compound & space group & system & functional & remark & WF [eV] & measured \\
\hline
(11$\bar{2}$0) hexagonal TiB$_2$ surface & - & film thickness 10.6 Å & LDA & - & 4.79 & TiB2 (P6/mmm): work function 4.1 eV (298 K) \\
NiCdSb4 & P2_1/c & (001) facet, 9.9 Å film & GGA-PBE & - & 4.13 & - \\
(110) TiGeSi surface & No. 22 & film thickness 4.3 Å & GGA-PBE & doubtful & 3.89 & - \\
Cd2P3I & C2/c & (001) surface, 14.7 Å film & r²SCAN & doubtful: a missing or small moment may come from starting with too little spin, or none & 5.03 & - \\
(11$\bar{2}$0) Fe$_5$Ni surface & No. 166 & film thickness 3.9 Å & GGA-PBE & - & 4.43 & - \\
(001) CrB-type NiB surface & - & film thickness 7.4 Å & r²SCAN & - & 5.24 & - \\
NaCd & Pmmn & (010) surface, 5.2 Å film & LDA & - & 2.78 & - \\
(110) MnFeB$_8$ surface & No. 10 & film thickness 10.0 Å & GGA-PBE & doubtful & 4.96 & - \\